DFT results

ordered CdS0.8Te0.2 [No. 119] was studied in DFT-r2SCAN, where its lowest optical phonon at the zone centre (negative if imaginary) equals 30.68 cm⁻¹, its mean lattice thermal conductivity at 300 K equals 4.722 W/(m K), its lattice thermal conductivity across the c axis at 300 K equals 5.490 W/(m K) and its mean lattice thermal conductivity at 300 K with a single isotope of each element equals 4.841 W/(m K). Within DFT-PBEsol, CoPdCu2N [No. 123] ((001) plane strained biaxially by -4.5%) is found to have a lowest optical phonon at the zone centre (negative if imaginary) of 136.0 cm⁻¹.